Calculated properties

Formula; System; Theory; Remark; Result
Cl-atom loss on electron ionization of gaseous ZrCl₃(NCO) (products: ZrCl₂(NCO)⁺ + Cl + 2 e⁻); -; ωB97M-V//ωB97X-D3(BJ); not checked against measurements; thermochemical reaction threshold ΔE(0 K) 12.56 eV
amorphous SiO₂ with 4.1 OH/nm²; "reaction O-SiCl3* + H2O → O-SiCl2(OH)* + HCl (co-reactant's ligand exchange; following O-H* + SiCl4 → O-SiCl3* + HCl; the grafted Si is bonded to one O of the surface), 1.45 nm² cell"; transition-state theory on HSE06-D3(BJ)//r2SCAN+rVV10; "r2SCAN+rVV10 missed its lab check on barriers; a higher saddle may lie on the way; one patch of a glass that a learned potential made"; "base-10 logarithm of the rate constant (s⁻¹) at 300 °C, with the adsorbed state as the initial state 3.6; base-10 logarithm of the rate constant (s⁻¹) at 400 °C, with the adsorbed state as the initial state 4.6"